First-principles data

Task: estimate the DFT-r2SCAN result for Cu3PS4 (Pmn21).
Answer: electronic dielectric constant 8.66, lattice contribution to the permittivity ε_latt 1.28, optical refractive index 2.94, n_max − n_min 0.083, electronic zero-frequency reflectivity R(0) 0.243 and electronic polarizability volume 23.5 Å³ per formula unit

Q: What does DFT-HSE06 give for La3ScO6 (R-3)?
A: The electronic dielectric constant is 3.82, the optical refractive index is 1.95, the n_max − n_min is 0.032, the electronic zero-frequency reflectivity R(0) is 0.104 and the electronic polarizability volume is 19.1 Å³ per formula unit.

Task: estimate the r²SCAN and r²SCAN+rVV10 result for SrGa2Te4 (I422).
Answer: electronic dielectric constant 8.39, lattice contribution to the permittivity ε_latt 4.59, optical refractive index 2.90, n_max − n_min 0.479, electronic zero-frequency reflectivity R(0) 0.237 and electronic polarizability volume 38.7 Å³ per formula unit

Q: What does r²SCAN and r²SCAN+rVV10 give for SbN2F5 (Immm)?
A: The electronic dielectric constant is 1.94, the lattice contribution to the permittivity ε_latt is 2.02, the optical refractive index is 1.39, the n_max − n_min is 0.044, the electronic zero-frequency reflectivity R(0) is 0.027 and the electronic polarizability volume is 7.39 Å³ per formula unit.

Task: estimate the DFT-r2SCAN result for Li4P2O7 (P-1).
Answer: electronic dielectric constant 2.33, lattice contribution to the permittivity ε_latt 2.90, optical refractive index 1.53, n_max − n_min 0.021, electronic zero-frequency reflectivity R(0) 0.044 and electronic polarizability volume 10.4 Å³ per formula unit

Task: estimate the DFT-HSE06 result for BaAu2S2 (I41/amd).
Answer: electronic dielectric constant 5.57, optical refractive index 2.36, n_max − n_min 0.014, electronic zero-frequency reflectivity R(0) 0.164 and electronic polarizability volume 19.0 Å³ per formula unit

Q: What does DFT-HSE06 give for CsIOF4 (Pnma)?
A: The electronic dielectric constant is 2.19, the optical refractive index is 1.48, the n_max − n_min is 0.025, the electronic zero-frequency reflectivity R(0) is 0.038 and the electronic polarizability volume is 9.77 Å³ per formula unit.

Task: estimate the r²SCAN and HSE06 result for SrRuF6 (P-1).
Answer: electronic dielectric constant 2.61, lattice contribution to the permittivity ε_latt 7.47, optical refractive index 1.62, n_max − n_min 0.073, electronic zero-frequency reflectivity R(0) 0.056 and electronic polarizability volume 8.58 Å³ per formula unit

Task: estimate the DFT-HSE06 result for Ba3MoN4 (Pbca).
Answer: electronic dielectric constant 5.00, optical refractive index 2.24, n_max − n_min 0.072, electronic zero-frequency reflectivity R(0) 0.146 and electronic polarizability volume 23.5 Å³ per formula unit

Task: estimate the DFT-HSE06 result for K2S3 (Cmc21).
Answer: electronic dielectric constant 3.62, optical refractive index 1.90, n_max − n_min 0.344, electronic zero-frequency reflectivity R(0) 0.097 and electronic polarizability volume 14.6 Å³ per formula unit

Task: estimate the DFT-HSE06 result for SnSO4 (Pnma).
Answer: electronic dielectric constant 3.29, optical refractive index 1.81, n_max − n_min 0.065, electronic zero-frequency reflectivity R(0) 0.084 and electronic polarizability volume 8.56 Å³ per formula unit

Task: estimate the r²SCAN+U and HSE06 result for double perovskite LiLa2MoO6.
Answer: electronic dielectric constant 4.67, lattice contribution to the permittivity ε_latt 23.7, optical refractive index 2.16, n_max − n_min 0.068, electronic zero-frequency reflectivity R(0) 0.135 and electronic polarizability volume 16.6 Å³ per formula unit